DFT results

[TiCl<sub>4</sub>(OH)(H<sub>2</sub>O)]²⁻ anion in water, geometry: octahedral, multiplicity: 2 by B3LYP-D4/C-PCM with no outer waters -> minimum bond length r<sub>min</sub>(Ti–Cl) 2.448 Å, maximum Ti–Cl bond length 2.545 Å, Ti–O(hydroxo) bond length 1.896 Å, Ti–OH₂ distance 2.282 Å